## trigonal Co10Fe3Pt (P3m1), +2% biaxial strain in the (0001) plane, other dimensions held
DFT-PBEsol results
DOS within ~0.4 eV of EF: 1.177 states/eV per atom
spin polarization ratio near the Fermi energy: -51.91 %
largest local spin magnetic moment μ_spin: 2.504 μB
elastic strain energy: 14.15 meV atom⁻¹
mean in-plane normal stress in the tension-positive convention: 9.758 GPa